Ca$_{3}$Mn$_{6}$S$_{2}$I$_{16}$ (P1), far pair / BEEF-vdW / total magnetic moment per cell: 28 Bohr magnetons / largest local spin magnetic moment μ$_{spin}$: 4.377 Bohr magnetons
wolframite-type nickel(II) molybdate, Bi$_{Ni}$, 1 in 4 / DFT (r2SCAN) (remark: not the ground state) / lattice constant a: 4.747 Å / cell length b: 5.700 Å / length of lattice vector c: 5.007 Å / average nearest-neighbor distance at the 6-coordinate dopant site: 2.282 Å / volume change per atom: 7.611 %
A15 W$_{3}$Si, Al$_{Si}$, 1 in 8 / r2SCAN-L (remark: doubtful: it includes the strain energy of another functional's geometry) / substitutional energy: -0.48 eV
Ta$_{3}$Mo$_{2}$ (I4/mmm), substitutional vanadium impurity at the Mo site, 1 in 10 / DFT-PBEsol / electronic density of states near the Fermi level (within about 0.4 eV): 0.937 states/eV per atom
BaLaAuTe$_{3}$ (P2$_{1}$/m), neutral V$_{Te}$ (next to 2 Ba and 3 La), 24-atom cell, from the pure elements / DFT (r2SCAN) (remark: doubtful: it includes the strain energy of another functional's geometry) / E$_{f}$: 4.02 eV
Sc$_{2}$ZrNiCu$_{2}$AlGa$_{2}$ (Amm2) / hybrid DFT (HSE06) / calculated band-gap energy: 0.00 eV
Mg$_{4}$In$_{3}$ (P6$_{3}$/m) / DFT-PBEsol / K$_{0}$: 43 GPa
RbCuF$_{3}$ (rubidium copper trifluoride) (I4/mcm) / PET-MAD-S 1.6 (machine-learned potential) / enthalpy of formation: -2.34 eV atom⁻¹
Pt$_{3}$Sn$_{2}$(001) (Pnma), 8.8 Å film / N12 (remark: doubtful) / electronic density of states near the Fermi level (within about 0.2 eV): 0.616 states/eV per atom
LaY$_{5}$Bi$_{6}$ (C2/m), Te$_{Bi}$ (site 2 of 2), 1 in 18 / PET-OMat-S (machine-learned potential) / substitutional energy: -1.23 eV
hexagonal pentatitanium trisilicide, Ag$_{Ti}$ (8-fold site), 1 in 30 / hybrid DFT (HSE06) / substitutional energy: 2.87 eV
Mg$_{2}$Ir$_{2}$Si (C2/m) / OFR2 / electronic density of states near the Fermi level (within about 0.4 eV): 0.422 states/eV per atom
K$_{7}$TaAs$_{4}$ (Pmn2$_{1}$), neutral V$_{As}$ (6-fold site), 24-atom cell / DFT (r2SCAN) / total magnetic moment per cell: 1 Bohr magnetons / largest local spin magnetic moment μ$_{spin}$: 0.192 Bohr magnetons
K$_{2}$NiBr$_{5}$ (P4/mmm), Se$_{Br}$ (5-fold site), 1 in 20 / DFT (r2SCAN) (remark: doubtful: the cells may differ in a second way, such as a distortion that only some of them made, so their differences needn't come from the stated change) / mean separation between the doped site and its nearest neighbour (NN): 2.261 Å / volume change per atom: 0.815 %
H2ZnSO5 (C2/c), neutral O vacancy (next to 1 H and 1 S), 36-atom cell, from the pure elements / r2SCAN+D4 (remark: doubtful: it includes the strain energy of another functional's geometry) / E$_{f}$: 3.23 eV
Ca$_{2}$ZnNAs (P4/mmm) / hybrid DFT (HSE06) / elastic constant C$_{33}$: 174.2 GPa / elastic constant C$_{44}$: 60.32 GPa / isotropic Poisson ratio (VRH): 0.200
MgGa$_{2}$Se$_{2}$Te$_{2}$ (P1) / DFT-PBEsol / static relative permittivity: 11.1
CrMn$_{2}$Si (P4/mmm), neutral Cr$_{Mn}$, 32-atom cell / TPSS / electronic density of states near the Fermi level (within about 0.4 eV): 0.742 states/eV per atom
CaPtPdGa$_{5}$(100) (Imm2), 9.8 Å film / OFR2 / electronic density of states near the Fermi level (within about 0.2 eV): 0.419 states/eV per atom
RbSnInCl$_{6}$(11-20) (P312), 3.5 Å film / HISS / calculated minimum direct band gap: 4.287 eV
Nb3Sb2Te5 (I-43m) / B3LYP / calculated maximum bandgap in the neighbourhood of the Fermi energy: 1.673 eV / calculated HOMO-LUMO energy gap ΔE$_{HL}$: 1.673 eV
SmCoGa$_{5}$ (P4/mmm), Sn$_{Ga}$ (3-fold site), 1 in 20 / DFT-PBEsol (remark: not the ground state) / electronic density of states near the Fermi level (within about 0.4 eV): 1.246 states/eV per atom / spin polarisation of the electronic states near the Fermi level: 73.39 % / total magnetic moment per cell: 22.71 Bohr magnetons / largest local spin magnetic moment μ$_{spin}$: 5.439 Bohr magnetons
Zr$_{3}$Ti$_{3}$Ge$_{2}$P (P-62m), neutral B$_{i}$, 27-atom cell, from the pure elements / MACE-MPA-0 (machine-learned potential) / E$_{f}$: 0.84 eV
TiTa2W8 (C2/m), (001) surface, 13.7 Å film / r2SCAN+SOC / specific surface energy: 3.78 J m⁻²